With revPBE+D3(BJ), we obtain for trigonal Al$_{3}$NPSb in P3m1 a DOS near E$_{F}$ (about ±0.2 eV) of 0.251 states/eV per atom.

With rev-vdW-DF2, we obtain for hexagonal TaNbS$_{4}$ in P$\bar{6}$m2 ((0001) in-plane biaxial strain of +1.6%) a DOS near E$_{F}$ (about ±0.2 eV) of 0.866 states/eV per atom, an energy relative to the unstrained structure of 8.146 meV per atom and a mean in-plane normal stress in the tension-positive convention of 4.015 GPa.

With r2SCAN, we obtain for HfTa3Si4 in Pmmm a DOS near E$_{F}$ (about ±0.2 eV) of 0.365 states/eV per atom.

With PBE+U, we obtain for orthorhombic NbWO$_{4}$ in Cmmm a DOS near E$_{F}$ (about ±0.2 eV) of 0.498 states/eV per atom.

Calculations on monoclinic Pt$_{3}$PdGeSi$_{3}$ in Pm (under an applied pressure of 16 GPa) with PW91 yield a DOS near E$_{F}$ (about ±0.2 eV) of 0.235 states/eV per atom.

With r2SCAN, we obtain for V4N in Pm-3m a DOS near E$_{F}$ (about ±0.2 eV) of 1.178 states/eV per atom.

With PBEsol, we obtain for rhombohedral Co$_{3}$Pt$_{3}$Cu$_{2}$ in R3m a DOS near E$_{F}$ (about ±0.2 eV) of 0.795 states/eV per atom, a spin polarization around the Fermi energy of -51.04 % and a highest spin moment of any atom of 1.962 μ_B.

With revPBE, we obtain for rhombohedral Zr$_{5}$C$_{2}$N$_{3}$ in R$\bar{3}$m ((0001) in-plane biaxial strain of -2.25%) a DOS near E$_{F}$ (about ±0.2 eV) of 0.261 states/eV per atom.